Simulation summary

r2SCAN+rVV10 run on pristine iridium (111) substrate, surface Ir atom (bonded to 9 Ir, and to N of the adsorbate; level with the adsorbate-free surface's top heavy atom; one of 3 alike) beside the adsorbed product of the step N2H4 → NHNH2* + H* (N2H4 dissociates at a bond to H), surface coverage 0.98 nm⁻² (remark: the product may have lower forms) finished: shortest bond length Ir-Ir = 2.64 Å, longest bond length Ir-Ir = 2.80 Å, bond length Ir-N (to the adsorbate) = 2.13 Å